Computed values

We ran PET-MAD-S 1.6 (machine-learned potential) on rhombohedral Ta2GaC [R-3m, no. 166] and found that its lowest zone-centre optic mode frequency (negative when imaginary) is 97.20 cm^-1.

We ran GGA-PBEsol on rhombohedral Pb7S3SeTe3 [R3m, no. 160] (-3% isotropic strain within the (10-10) plane) and found that its strain energy per atom is 13.80 meV atom⁻¹ and its half-trace of the in-plane stress tensor (compression negative) is -2.497 GPa.

We ran PBEsol+DMFT on trigonal MgMn3SSe3 [P3m1, no. 156] (lattice fixed to that of MgZn3SSe3) and found that its long-time d-shell moment in the paramagnet (maximum over sites) is 4.752 μ_B and its largest instantaneous d-shell magnetic moment is 4.777 μ_B.

We ran SevenNet-l3i5 (machine-learned potential) on Mo3V2 [P4/mmm] and found that its VRH shear modulus G is 44.53 GPa, its Young's modulus (Voigt–Reuss–Hill average) is 126.1 GPa, its single-crystal elastic constant C11 is 331.0 GPa, its single-crystal elastic constant C12 is 205.9 GPa, its single-crystal elastic constant C13 is 214.7 GPa and its single-crystal elastic constant C33 is 333.1 GPa.